Simulation summary

When the (101) surface plane of AlMnSi [I4mm, no. 107] (terminated by a half layer of Si over Mn, from the bulk band edges) is calculated with r²SCAN, the ionization energy is 4.80 eV.
We ran HSE06 on the (11-20) surface plane of NaTb(SO4)2·H2O [P3_121, no. 152] (terminated by 2 H over O (out of 3 O) and 2 O, from the bulk band edges) (remark: 4f levels left out) and found that its ionization energy is 8.39 eV.
When the (011) surface of La6BO6N3 [Cmcm] (ending in ON (out of LaO2N) over LaO (out of LaO2N) and La, from the bulk band edges) is calculated with HSE06, the ionization energy is 4.00 eV.
We ran HSE06 on the (100) surface plane of F6GaY [Fm-3m, no. 225] (terminated by F over YGaF4, from the bulk band edges) and found that its ionization energy is 12.72 eV.